DFT results

We ran PBEsol on HSE06 geometries on a zirconium–nitrogen defect pair ($\mathrm{Zr_{Hf}}$–$\mathrm{N_{i}}$) in monoclinic HfO$_2$ (P2$_1$/c) (charge +2, spin 1/2, about C1 symmetry, nucleus: Zr with 7 O at 2.07 to 2.29 Å and 1 N at 2.40 Å, part of the defect, 2.4 Å from the atom with the most spin) (remark: the isotropic part lacks core polarization) and found that its ⁹¹Zr dipolar hyperfine term T (A∥ = a$_{iso}$ + 2T) is 0.41 MHz.
When Al on Zr's site next to Ta on Hf's site in HfZrO4 (Pc) (polar orthorhombic phase, Hf and Zr in alternate (001) planes, charge -1, spin 1/2, about C1 symmetry, nucleus: Zr with 7 O at 2.05 to 2.31 Å, 3.43 Å from the atom with the most spin) is calculated with r²SCAN on HSE06 geometries (remark: hardly checked against measurements for such a metal; the isotropic part lacks core polarization; in a test radical the isotropic part was over 25% off the all-electron value), the ⁹¹Zr dipolar hyperfine term T (A∥ = a$_{iso}$ + 2T) is 0.30 MHz.
When a chlorine–fluorine defect pair ($\mathrm{Cl_{O}}$–$\mathrm{F_{O}}$) in monoclinic ZrO$_2$ (P2$_1$/c) (charge -1, spin 1/2, on the O site with 3 Zr at a mean 2.09 Å and the O site with 3 Zr at a mean 2.09 Å, about C1 symmetry, nucleus: Zr with 5 O at 2.11 to 2.27 Å, 1 F at 2.35 Å and 1 Cl at 2.41 Å, 4.52 Å from the atom with the most spin) is calculated with DD-PBE0 on HSE06 geometries (remark: hardly checked against measurements for such a metal; this charge is never the stable one; the orbital term is left out, and may be large; the isotropic part lacks core polarization), the ⁹¹Zr dipolar hyperfine term T (A∥ = a$_{iso}$ + 2T) is 0.52 MHz.
We ran r²SCAN on HSE06 geometries on a zirconium–fluorine defect pair ($\mathrm{Zr_{Si}}$–$\mathrm{F_{i}}$) in α-quartz SiO$_2$ (P3$_2$21) (charge 0, spin 1/2, about C1 symmetry, nucleus: Zr with 4 O at 1.91 to 2.16 Å and 1 F at 2.07 Å, part of the defect, 2.16 Å from the atom with the most spin) (remark: the isotropic part lacks core polarization; in a test radical the isotropic part was over 25% off the all-electron value) and found that its ⁹¹Zr dipolar hyperfine term T (A∥ = a$_{iso}$ + 2T) is -1.30 MHz.